First-principles data

Task: estimate the r²SCAN+rVV10 result for RaAs2O6 [C2].
Answer: bulk modulus B 55 GPa

Q: What does r2SCAN give for TiSnO4 [Pbca]?
A: The bulk modulus B is 201 GPa.

Q: What does r²SCAN+rVV10 give for TiSeS [R3m]?
A: The bulk modulus B is 52 GPa.

Q: What does r²SCAN+U give for NpWO6 [P4]?
A: The bulk modulus B is 69 GPa.

Q: What does r2SCAN give for LaCu2BS4 [P3121]?
A: The bulk modulus B is 92 GPa.

Q: What does r2SCAN give for Li16BeCl18 [C222]?
A: The bulk modulus B is 25 GPa.

Q: What does r²SCAN+U give for Tl2PbVO4 [P21/m]?
A: The bulk modulus B is 25 GPa.

Task: estimate the r²SCAN+rVV10 result for Cs5SnAs2P [Pnma].
Answer: bulk modulus B 17 GPa

Q: What does LDA give for CdO2 [Pnnm]?
A: The bulk modulus B is 138 GPa.

Task: estimate the r2SCAN result for ScTiB4 [P6/mmm].
Answer: bulk modulus B 225 GPa

Q: What does r²SCAN+rVV10 give for Ba4AgHgSiSb [P4/mmm]?
A: The bulk modulus B is 33 GPa.

Q: What does r2SCAN give for MgTa3N4 [P-3m1]?
A: The bulk modulus B is 292 GPa.

Task: estimate the r2SCAN result for Cu2CdO4 [I41/a].
Answer: bulk modulus B 149 GPa

Task: estimate the r2SCAN result for YRuSi3 [I4mm].
Answer: bulk modulus B 130 GPa

Task: estimate the r2SCAN result for TiNi [Fd-3m] (treated as non-magnetic).
Answer: bulk modulus B 169 GPa
In experiments on TiNi (phase not stated), the bulk modulus is 140 GPa.

Q: What does r2SCAN give for monazite-type NdVO4?
A: The bulk modulus B is 113 GPa.